With r2SCAN, we obtain for Y3Pd2Al7 (space group R-3m) an unscreened intraband plasma energy of 4.25 eV, a lowest of the three principal unscreened plasma energies of 3.31 eV, a lowest bulk plasmon energy of 14.87 eV, a solar absorptance at zero transmittance of 44 %, a daylight transmittance of a 10 nm film of 23 % and a bandwidth of hyperbolic dispersion of 0.00 eV.

Calculations on Cs2TlAg2Br7 (space group I4/mmm) with r2SCAN+rVV10 yield an unscreened intraband plasma energy of 2.33 eV, a lowest of the three principal unscreened plasma energies of 0.23 eV, a lowest bulk plasmon energy of 1.51 eV, a width Δ(ħω) of the transparency band above the plasmon of 0.00 eV, a solar absorptance at zero transmittance of 70 % and a daylight transmittance of a 10 nm film of 93 %.

With r2SCAN, we obtain for MnMo5 (space group Cmmm, #65) an unscreened intraband plasma energy of 5.76 eV, a lowest of the three principal unscreened plasma energies of 4.90 eV, a lowest bulk plasmon energy of 10.89 eV, a Q_LSP (−ε′/ε″) at 633 nm of 0.19, a solar absorptance at zero transmittance of 33 % and a daylight transmittance of a 10 nm film of 15 %.

With r2SCAN, we obtain for NiSmAs (space group P-6m2, #187) an unscreened intraband plasma energy of 3.53 eV, a lowest of the three principal unscreened plasma energies of 3.31 eV, a lowest bulk plasmon energy of 15.63 eV, a Q_LSP (−ε′/ε″) at 633 nm of 0.13, a solar absorptance at zero transmittance of 55 % and a daylight transmittance of a 10 nm film of 49 %.

Calculations on Sc2MgRu (space group P4/mmm) with r2SCAN yield an unscreened intraband plasma energy of 3.50 eV, a lowest of the three principal unscreened plasma energies of 2.90 eV, a lowest bulk plasmon energy of 12.21 eV, a Q_LSP (−ε′/ε″) at 633 nm of 0.08, a solar absorptance at zero transmittance of 44 % and a daylight transmittance of a 10 nm film of 27 %.

Calculations on Zn3PtBa2Ge4 (space group P-4m2, #115) with r2SCAN yield an unscreened intraband plasma energy of 4.43 eV, a lowest of the three principal unscreened plasma energies of 2.68 eV, a lowest bulk plasmon energy of 12.35 eV, a solar absorptance at zero transmittance of 39 %, a daylight transmittance of a 10 nm film of 27 % and a bandwidth of hyperbolic dispersion of 0.00 eV.

Calculations on ZnCa4 (space group I4/mmm, #139) with r2SCAN yield an unscreened intraband plasma energy of 4.18 eV, a lowest of the three principal unscreened plasma energies of 3.98 eV, a lowest bulk plasmon energy of 3.96 eV, a width Δ(ħω) of the transparency band above the plasmon of 0.00 eV, a Q_LSP (−ε′/ε″) at 633 nm of 2.0 and a solar absorptance at zero transmittance of 27 %.

With r2SCAN, we obtain for ScPd3Sn (space group Cmcm) an unscreened intraband plasma energy of 4.72 eV, a lowest of the three principal unscreened plasma energies of 3.21 eV, a lowest bulk plasmon energy of 12.00 eV, a solar absorptance at zero transmittance of 45 %, a daylight transmittance of a 10 nm film of 32 % and a bandwidth of hyperbolic dispersion of 0.00 eV.

Calculations on FeCr3Ti2 (space group R-3m, #166) with r2SCAN yield an unscreened intraband plasma energy of 3.84 eV, a lowest bulk plasmon energy of 10.34 eV, a solar absorptance at zero transmittance of 38 %, a daylight transmittance of a 10 nm film of 13 % and a mean imaginary dielectric constant ε₂ due to interband transitions at wavelengths of 800 to 2500 nm of 42.

With r2SCAN, we obtain for Ca2Y2Rh3 (space group R-3m) an unscreened intraband plasma energy of 3.17 eV, a lowest of the three principal unscreened plasma energies of 2.81 eV, a lowest bulk plasmon energy of 10.68 eV, a Q_LSP (−ε′/ε″) at 633 nm of 0.50, a solar absorptance at zero transmittance of 40 % and a daylight transmittance of a 10 nm film of 40 %.

With r2SCAN, we obtain for InPd7 (space group I4/mmm, #139) an unscreened intraband plasma energy of 4.97 eV, a lowest of the three principal unscreened plasma energies of 3.99 eV, a Q_LSP (−ε′/ε″) at 633 nm of 0.67, a solar absorptance at zero transmittance of 30 %, a daylight transmittance of a 10 nm film of 24 % and a mean imaginary dielectric constant ε₂ due to interband transitions at wavelengths of 800 to 2500 nm of 45.

Calculations on Al2CuCr (space group P4/mmm, #123) with r2SCAN yield an unscreened intraband plasma energy of 4.16 eV, a lowest of the three principal unscreened plasma energies of 4.10 eV, a lowest bulk plasmon energy of 17.25 eV, a solar absorptance at zero transmittance of 43 %, a daylight transmittance of a 10 nm film of 19 % and a bandwidth of hyperbolic dispersion of 0.00 eV.

With r2SCAN, we obtain for Al8Ga2Pd3 (space group Cmmm, #65) an unscreened intraband plasma energy of 4.14 eV, a lowest of the three principal unscreened plasma energies of 3.71 eV, a lowest bulk plasmon energy of 15.60 eV, a solar absorptance at zero transmittance of 37 %, a daylight transmittance of a 10 nm film of 12 % and a bandwidth of hyperbolic dispersion of 0.00 eV.

Calculations on Zn3AgSr2 (space group Cm, #8) with r2SCAN yield an unscreened intraband plasma energy of 3.58 eV, a lowest of the three principal unscreened plasma energies of 3.18 eV, a lowest bulk plasmon energy of 10.47 eV, a Q_LSP (−ε′/ε″) at 633 nm of 0.51, a solar absorptance at zero transmittance of 34 % and a daylight transmittance of a 10 nm film of 28 %.

With r2SCAN, we obtain for Zn2Rh4TiSi (space group P4/mmm, #123) an unscreened intraband plasma energy of 3.84 eV, a lowest of the three principal unscreened plasma energies of 3.58 eV, a lowest bulk plasmon energy of 17.58 eV, a solar absorptance at zero transmittance of 48 %, a daylight transmittance of a 10 nm film of 18 % and a bandwidth of hyperbolic dispersion of 0.00 eV.

With r2SCAN, we obtain for WTa (space group C2/m, #12) an unscreened intraband plasma energy of 7.01 eV, a lowest of the three principal unscreened plasma energies of 6.46 eV, a Q_LSP (−ε′/ε″) at 633 nm of 0.05, a solar absorptance at zero transmittance of 36 %, a daylight transmittance of a 10 nm film of 22 % and a mean imaginary dielectric constant ε₂ due to interband transitions at wavelengths of 800 to 2500 nm of 25.

Calculations on GaAgNb4C2 (space group P-6m2, #187) with r2SCAN yield an unscreened intraband plasma energy of 3.56 eV, a lowest of the three principal unscreened plasma energies of 1.81 eV, a lowest bulk plasmon energy of 17.88 eV, a solar absorptance at zero transmittance of 44 %, a daylight transmittance of a 10 nm film of 27 % and a bandwidth of hyperbolic dispersion of 0.00 eV.

Calculations on In2Cd2HgBr6 (space group P2/m, #10) with r2SCAN+rVV10 yield an unscreened intraband plasma energy of 1.64 eV, a lowest of the three principal unscreened plasma energies of 0.50 eV, a lowest bulk plasmon energy of 2.09 eV, a width Δ(ħω) of the transparency band above the plasmon of 0.39 eV, a solar absorptance at zero transmittance of 70 % and a daylight transmittance of a 10 nm film of 89 %.

With r2SCAN, we obtain for Rh2MnY (space group Fm-3m, #225) an unscreened intraband plasma energy of 4.55 eV, a lowest bulk plasmon energy of 12.25 eV, a Q_LSP (−ε′/ε″) at 633 nm of 0.21, a solar absorptance at zero transmittance of 43 %, a daylight transmittance of a 10 nm film of 28 % and a mean imaginary dielectric constant ε₂ due to interband transitions at wavelengths of 800 to 2500 nm of 32.

Calculations on AuBa (space group Pnma, #62) with r2SCAN yield an unscreened intraband plasma energy of 2.89 eV, a lowest of the three principal unscreened plasma energies of 2.67 eV, a lowest bulk plasmon energy of 7.33 eV, a Q_LSP (−ε′/ε″) at 633 nm of 0.51, a solar absorptance at zero transmittance of 47 % and a daylight transmittance of a 10 nm film of 55 %.

Calculations on Sn4AgRh2 (space group R-3m, #166) with r2SCAN yield an unscreened intraband plasma energy of 5.69 eV, a lowest of the three principal unscreened plasma energies of 3.38 eV, a lowest bulk plasmon energy of 14.14 eV, a Q_LSP (−ε′/ε″) at 633 nm of 0.21, a solar absorptance at zero transmittance of 38 % and a daylight transmittance of a 10 nm film of 30 %.

Calculations on CuPtLa2Ge4 (space group Amm2, #38) with r2SCAN yield an unscreened intraband plasma energy of 3.24 eV, a lowest of the three principal unscreened plasma energies of 2.57 eV, a lowest bulk plasmon energy of 14.33 eV, a solar absorptance at zero transmittance of 43 %, a daylight transmittance of a 10 nm film of 26 % and a bandwidth of hyperbolic dispersion of 0.00 eV.

Calculations on Au2Mg9Sr (space group I4_1/amd, #141) with r2SCAN yield an unscreened intraband plasma energy of 3.53 eV, a lowest of the three principal unscreened plasma energies of 2.55 eV, a lowest bulk plasmon energy of 9.73 eV, a Q_LSP (−ε′/ε″) at 633 nm of 1.2, a solar absorptance at zero transmittance of 24 % and a daylight transmittance of a 10 nm film of 27 %.

With r2SCAN, we obtain for Pt5ZnGe (space group P4/mmm) an unscreened intraband plasma energy of 5.32 eV, a lowest of the three principal unscreened plasma energies of 4.93 eV, a lowest bulk plasmon energy of 21.63 eV, a Q_LSP (−ε′/ε″) at 633 nm of 0.14, a solar absorptance at zero transmittance of 34 % and a daylight transmittance of a 10 nm film of 16 %.

With r2SCAN, we obtain for CoFe8 (space group I4/mmm, #139) an unscreened intraband plasma energy of 6.19 eV, a lowest of the three principal unscreened plasma energies of 6.06 eV, a lowest bulk plasmon energy of 7.02 eV, a Q_LSP (−ε′/ε″) at 633 nm of 0.05, a solar absorptance at zero transmittance of 39 % and a daylight transmittance of a 10 nm film of 24 %.

With r2SCAN, we obtain for Zn4RhZr5 (space group P4/mmm, #123) an unscreened intraband plasma energy of 2.72 eV, a lowest of the three principal unscreened plasma energies of 1.95 eV, a lowest bulk plasmon energy of 15.16 eV, a solar absorptance at zero transmittance of 43 %, a daylight transmittance of a 10 nm film of 20 % and a bandwidth of hyperbolic dispersion of 0.00 eV.

Calculations on Nb12TaSb3 (space group Pmmm, #47) with r2SCAN yield an unscreened intraband plasma energy of 1.95 eV, a lowest of the three principal unscreened plasma energies of 1.85 eV, a lowest bulk plasmon energy of 20.36 eV, a Q_LSP (−ε′/ε″) at 633 nm of 0.02, a solar absorptance at zero transmittance of 37 % and a daylight transmittance of a 10 nm film of 17 %.

With r2SCAN, we obtain for InY3O (space group I4/mmm, #139) an unscreened intraband plasma energy of 2.23 eV, a lowest of the three principal unscreened plasma energies of 1.79 eV, a lowest bulk plasmon energy of 8.63 eV, a Q_LSP (−ε′/ε″) at 633 nm of 0.28, a solar absorptance at zero transmittance of 48 % and a daylight transmittance of a 10 nm film of 38 %.

Calculations on Hf2GaTe4 (space group C2/m, #12) with r2SCAN+rVV10 yield an unscreened intraband plasma energy of 2.94 eV, a lowest of the three principal unscreened plasma energies of 1.87 eV, a lowest bulk plasmon energy of 0.85 eV, a width Δ(ħω) of the transparency band above the plasmon of 0.00 eV, a solar absorptance at zero transmittance of 61 % and a daylight transmittance of a 10 nm film of 48 %.

Calculations on Pd3Ag (space group Cmmm) with r2SCAN yield an unscreened intraband plasma energy of 6.23 eV, a lowest of the three principal unscreened plasma energies of 5.87 eV, a lowest bulk plasmon energy of 7.35 eV, a Q_LSP (−ε′/ε″) at 633 nm of 0.68, a solar absorptance at zero transmittance of 29 % and a daylight transmittance of a 10 nm film of 27 %.

With r2SCAN, we obtain for RhNd2Si3 (space group P6/mmm, #191) an unscreened intraband plasma energy of 3.09 eV, a lowest bulk plasmon energy of 15.04 eV, a solar absorptance at zero transmittance of 50 %, a daylight transmittance of a 10 nm film of 30 %, a bandwidth of hyperbolic dispersion of 0.00 eV and a mean imaginary dielectric constant ε₂ due to interband transitions at wavelengths of 800 to 2500 nm of 23.

Calculations on Zn2Cu3V (space group P4/mmm, #123) with r2SCAN yield an unscreened intraband plasma energy of 5.52 eV, a lowest of the three principal unscreened plasma energies of 3.67 eV, a lowest bulk plasmon energy of 13.04 eV, a Q_LSP (−ε′/ε″) at 633 nm of 0.44, a solar absorptance at zero transmittance of 31 % and a daylight transmittance of a 10 nm film of 24 %.